Q: What does PET-MAD-S 1.6 (machine-learned potential) give for the (11-20) surface of Ca2Cu2PAs (P-6m2) (6.1 Å film)?
A: The surface energy σ is 1.2 J/m^2.

Task: estimate the HSE06 result for the neutral fluorine interstitial in B2 P1 Sb1 (#160) (32-site supercell, all Δμ = 0 relative to the elemental phases) (remark: doubtful: it includes the strain energy of another functional's geometry).
Answer: formation energy E_f 0.1 eV

Task: estimate the r²SCAN result for a sodium substitutional on strontium in Cu1 Sr1 Zn3 (#15) (substituted fraction x = 1/6).
Answer: density of states within about 0.4 eV of the Fermi energy 0.445 states/eV per atom

Q: What does r²SCAN+D4 give for Ba1 Cu1 O7 Si2 Sr1 (#4)?
A: The net magnetic moment μ is 0.1 Bohr magnetons per atom.